Calculated properties

beta′-MoO₃ (space group No. 14) by DFT (PBEsol) -> lowest optical-branch frequency at the BZ center (negative for an imaginary mode) -38.55 cm^-1, mean high-frequency relative permittivity 6.195, n_avg (long-wavelength limit, mean over directions) 2.489 [experiment: MoO3 (Pnma): electronic permittivity 5 (300 K, average over directions), refractive index 2.3]
Co₃VS₄ (space group No. 215) by DFT (r2SCAN) -> lowest optical-branch frequency at the BZ center (negative for an imaginary mode) 118.4 cm^-1
ZrLiSe₂ (space group No. 164), -1.5% uniaxial strain along [0001] by hybrid DFT (HSE06) -> lowest optical-branch frequency at the BZ center (negative for an imaginary mode) 147.9 cm^-1
AlGa₂InAs₄ (space group No. 121) by hybrid DFT (HSE06) -> lowest optical-branch frequency at the BZ center (negative for an imaginary mode) 74.02 cm^-1
ZnAl2GeN4 (space group I-42m) by BEEF-vdW -> lowest optical-branch frequency at the BZ center (negative for an imaginary mode) 189.2 cm^-1
Pb₂ScLiO₆ (space group No. 146), +0.8% uniaxial strain along [11-20] by DFT (PBEsol) -> lowest optical-branch frequency at the BZ center (negative for an imaginary mode) 118.0 cm^-1
PbSn₄Si₃ (space group No. 160), on the lattice of Sn4GeSi3 by hybrid DFT (HSE06) -> lowest optical-branch frequency at the BZ center (negative for an imaginary mode) 24.46 cm^-1
ZrCo₂Sc (space group No. 225) by PET-OMat-S (machine-learned potential) -> lowest optical-branch frequency at the BZ center (negative for an imaginary mode) 151.8 cm^-1
CdNaPO₄ (space group No. 82), +3% biaxial strain in the (100) plane, other dimensions held by DFT (PBEsol) -> lowest optical-branch frequency at the BZ center (negative for an imaginary mode) 109.5 cm^-1, mean high-frequency relative permittivity 2.566, n_avg (long-wavelength limit, mean over directions) 1.602
HfCo4Pt (space group F-43m) by DFT (r2SCAN) -> lowest optical-branch frequency at the BZ center (negative for an imaginary mode) -59.05 cm^-1
Ni₂ZrSi₂ (space group No. 139), +2.4% biaxial strain in the (001) plane by HISS -> lowest optical-branch frequency at the BZ center (negative for an imaginary mode) 166.9 cm^-1
Nb₄Ta₃ (space group No. 139), -1.5% biaxial strain in the (110) plane by DFT (PBEsol) -> lowest optical-branch frequency at the BZ center (negative for an imaginary mode) 37.32 cm^-1